Crystal & Case & Method & Remark & Electron-impact ionization rate coefficient (Maxwellian electrons, kT = 2 eV) [m³/s] & Electron-impact ionization rate coefficient (Maxwellian electrons, kT = 3 eV) [m³/s] & Electron-impact ionization rate coefficient (Maxwellian electrons, kT = 5 eV) [m³/s] & Electron-impact ionization rate coefficient (Maxwellian electrons, kT = 10 eV) [m³/s] \\
\hline
gaseous CrCl & name: chromium monochloride & binary-encounter-Bethe (BEB) theory on G0W0 levels//ωB97X-D3(BJ) & not checked against measurements & 4.8e-16 & 3.2e-15 & 1.7e-14 & 7.2e-14 \\
gaseous NbF5(NMe3) & name: pentafluoro(trimethylamine)niobium & binary-encounter-Bethe (BEB) theory on Hartree-Fock orbitals with an ωB97M-V threshold & not checked against measurements & 7.5e-17 & 9.6e-16 & 9.8e-15 & 7.5e-14 \\
gaseous Sn(hmds)(OH) & name: (bis(trimethylsilyl)amido)(hydroxo)tin & binary-encounter-Bethe (BEB) theory on G0W0 levels//ωB97X-D3(BJ) & not checked against measurements & 1e-15 & 8e-15 & 5.1e-14 & 2.6e-13 \\
gaseous ZnMeCl & name: chloro(methyl)zinc & binary-encounter-Bethe (BEB) theory on G0W0 levels//ωB97X-D3(BJ) & not checked against measurements & 1.9e-16 & 1.7e-15 & 1.2e-14 & 6.5e-14 \\
gaseous Si(OH)(OMe)2 & name: hydroxodimethoxosilicon & binary-encounter-Bethe (BEB) theory on G0W0 levels//ωB97X-D3(BJ) & not checked against measurements & 3.4e-16 & 2.6e-15 & 1.7e-14 & 9.1e-14 \\
gaseous CrO2F2 & name: difluorodioxochromium & binary-encounter-Bethe (BEB) theory on G0W0 levels//ωB97X-D3(BJ) & not checked against measurements & 2.9e-17 & 4.5e-16 & 4.8e-15 & 3.6e-14 \\
gaseous Ir(EtCp)(CO) & name: carbonyl(ethylcyclopentadienyl)iridium & binary-encounter-Bethe (BEB) theory on G0W0 levels//ωB97X-D3(BJ) & not checked against measurements; a ground state's spin is unsure & 1.7e-15 & 9.4e-15 & 4.8e-14 & 2.1e-13 \\
gaseous Mo(CO)4(PMe3) & name: tetracarbonyl(trimethylphosphine)molybdenum & binary-encounter-Bethe (BEB) theory on G0W0 levels//ωB97X-D3(BJ) & not checked against measurements & 1.8e-15 & 9.8e-15 & 5e-14 & 2.3e-13 \\
gaseous TaHCl3 & name: trichlorohydridotantalum & binary-encounter-Bethe (BEB) theory on G0W0 levels//ωB97X-D3(BJ) & not checked against measurements & 4.5e-16 & 3.4e-15 & 2.2e-14 & 1.1e-13 \\
gaseous PbH3 & name: lead trihydride & binary-encounter-Bethe (BEB) theory on G0W0 levels//ωB97X-D3(BJ) & not checked against measurements; too low, as an outer core shell is left out & 4.2e-16 & 2.7e-15 & 1.4e-14 & 5.8e-14 \\
gaseous GeCl3(OMe) & name: trichloro(methoxy)germane & binary-encounter-Bethe (BEB) theory on G0W0 levels//ωB97X-D3(BJ) & not checked against measurements & 2.3e-16 & 2.5e-15 & 1.9e-14 & 1.1e-13 \\
gaseous InHEt & name: ethylhydridoindium & binary-encounter-Bethe (BEB) theory on G0W0 levels//ωB97X-D3(BJ) & not checked against measurements & 7.9e-16 & 4.3e-15 & 2.1e-14 & 9.2e-14 \\
gaseous NOI & name: iodooxonitrogen & binary-encounter-Bethe (BEB) theory on G0W0 levels//ωB97X-D3(BJ) & not checked against measurements & 4.5e-16 & 3.1e-15 & 1.7e-14 & 7.2e-14 \\
gaseous SiF3(NEtMe) & name: (ethylmethylamino)trifluorosilane & binary-encounter-Bethe (BEB) theory on G0W0 levels//ωB97X-D3(BJ) & not checked against measurements & 1.8e-16 & 1.7e-15 & 1.4e-14 & 8.7e-14 \\
gaseous Ni(CO)3 & name: tricarbonylnickel & binary-encounter-Bethe (BEB) theory on G0W0 levels//ωB97X-D3(BJ) & not checked against measurements & 4.1e-16 & 2.6e-15 & 1.5e-14 & 7.5e-14 \\
gaseous InMe2(NH3) & name: amminedimethylindium & binary-encounter-Bethe (BEB) theory on G0W0 levels//ωB97X-D3(BJ) & not checked against measurements & 1.5e-15 & 7e-15 & 3.1e-14 & 1.3e-13 \\